Computed values

We ran strained cells' stresses (r2SCAN+rVV10) on Ga4GeAs2Se (I-42m) and found that its longitudinal modulus, as AMSET was given it is 124 GPa.

When Cd2TeSe (P-4m2) (temperature: 300, bands: hse06, carriers: electrons, doping: 19) is calculated with strained cells' stresses (r2SCAN+rVV10), the longitudinal modulus, as AMSET was given it is 66 GPa.

When Cd2GeSiP4 (I-4) (temperature: 600, bands: hse06, carriers: holes, doping: 19) is calculated with strained cells' stresses (r2SCAN), the longitudinal modulus, as AMSET was given it is 133 GPa.

We ran strained cells' stresses (r2SCAN) on In6TeO12 (R-3) and found that its longitudinal modulus, as AMSET was given it is 258 GPa.

We ran strained cells' stresses (r2SCAN+rVV10) on Bi2AsS2 (C2/m) and found that its longitudinal modulus, as AMSET was given it is 69 GPa.

When KCu2NbSe4 (Ama2) is calculated with strained cells' stresses (r2SCAN), the longitudinal modulus, as AMSET was given it is 37 GPa.

When CdZn2Te3 (Imm2) (temperature: 900, bands: hse06, carriers: holes, doping: 19) is calculated with strained cells' stresses (r2SCAN+rVV10), the longitudinal modulus, as AMSET was given it is 76 GPa.

We ran strained cells' stresses (r2SCAN) on ilmenite-type NaBiO3 and found that its longitudinal modulus, as AMSET was given it is 110 GPa.

When Cu2Al2TeSe3 (C2) is calculated with strained cells' stresses (r2SCAN), the longitudinal modulus, as AMSET was given it is 107 GPa.

We ran strained cells' stresses (r2SCAN+rVV10) on Tl2P2S6 (Immm) (temperature: 600, carriers: holes, doping: 19) and found that its longitudinal modulus, as AMSET was given it is 38 GPa.

When AgCuCdSiSe4 (I-4) is calculated with strained cells' stresses (r2SCAN), the longitudinal modulus, as AMSET was given it is 88 GPa.

We ran strained cells' stresses (r2SCAN) on LaYO2(O2) (Cm) and found that its longitudinal modulus, as AMSET was given it is 218 GPa.

We ran strained cells' stresses (r2SCAN+rVV10) on Ba2GeAs2 (P21/c) and found that its longitudinal modulus, as AMSET was given it is 72 GPa.

When La3AlS6 (Cmc2_1) is calculated with strained cells' stresses (r2SCAN), the longitudinal modulus, as AMSET was given it is 95 GPa.

We ran strained cells' stresses (r2SCAN) on RbCu3Se2 (P-3m1) and found that its longitudinal modulus, as AMSET was given it is 33 GPa.

We ran strained cells' stresses (r2SCAN+rVV10) on Al2SbSe4 (P4/nnc) and found that its longitudinal modulus, as AMSET was given it is 57 GPa.

When Na2GeS3 (P2_1/c) is calculated with strained cells' stresses (r2SCAN+rVV10), the longitudinal modulus, as AMSET was given it is 41 GPa.

We ran strained cells' stresses (r2SCAN+rVV10) on beta-NaFeO2-type CdGeN2 and found that its longitudinal modulus, as AMSET was given it is 266 GPa.

When AgGaTeS (Cc) is calculated with strained cells' stresses (r2SCAN+rVV10), the longitudinal modulus, as AMSET was given it is 82 GPa.

We ran strained cells' stresses (r2SCAN) on CaMgS2 (R-3m) and found that its longitudinal modulus, as AMSET was given it is 130 GPa.

When CuZn2AlS4 (I-42m) is calculated with strained cells' stresses (r2SCAN), the longitudinal modulus, as AMSET was given it is 132 GPa.

When NaLuTe2 (R-3m) is calculated with strained cells' stresses (r2SCAN+rVV10), the longitudinal modulus, as AMSET was given it is 67 GPa.

We ran strained cells' stresses (r2SCAN) on IrSbTe (P213) (temperature: 600, bands: hse06, carriers: holes, doping: 19) and found that its longitudinal modulus, as AMSET was given it is 252 GPa.

When Cu2HgSiTe2S2 (C2) is calculated with strained cells' stresses (r2SCAN), the longitudinal modulus, as AMSET was given it is 99 GPa.

When MgBeSi2P4 (I-4) is calculated with strained cells' stresses (r2SCAN+rVV10), the longitudinal modulus, as AMSET was given it is 158 GPa.

When SiSe (Pnma) is calculated with strained cells' stresses (r2SCAN+D4), the longitudinal modulus, as AMSET was given it is 48 GPa.

When CsAg(SeO4)2 (C2/m) is calculated with strained cells' stresses (r2SCAN), the longitudinal modulus, as AMSET was given it is 42 GPa.

When Mg5Te4S (I-4m2) is calculated with strained cells' stresses (r2SCAN+rVV10), the longitudinal modulus, as AMSET was given it is 60 GPa.

We ran strained cells' stresses (r2SCAN) on BaSiN2 (Cmce) and found that its longitudinal modulus, as AMSET was given it is 157 GPa.

When LaHBr2 (P6_3/mmc) is calculated with strained cells' stresses (r2SCAN+rVV10), the longitudinal modulus, as AMSET was given it is 47 GPa.

When Ba2ZnSe3 (Pnma) is calculated with strained cells' stresses (r2SCAN+rVV10), the longitudinal modulus, as AMSET was given it is 74 GPa.

When BaSr2AlO4F (I4/mcm) is calculated with strained cells' stresses (r2SCAN), the longitudinal modulus, as AMSET was given it is 181 GPa.